{"compound": "h-boron nitride", "system": "Si-for-B substitution complexed with a N monovacancy, at the measured lattice, charge -1, spin 1/2, about C2 symmetry, nucleus: B with 3 N at 1.43 to 1.47 Å, 3.02 Å from the atom with the most spin, mean of 2 alike", "method": "DD-PBE0 on HSE06 geometries", "isotropic ¹¹B hyperfine coupling constant [MHz]": 2.70, "axial part b of the boron-11 hyperfine tensor (where A∥ = a + 2b) [MHz]": 0.59, "¹¹B quadrupolar coupling constant CQ [MHz]": 3.61, "site spin magnetisation (Voronoi-cell integration) [electrons]": 0.006}